{"compound": "TaIr₂NiSi₄", "space_group": "#6", "method": "PBE", "mean distance from the Ta site to its 15 nearest neighbours [Å]": 2.921}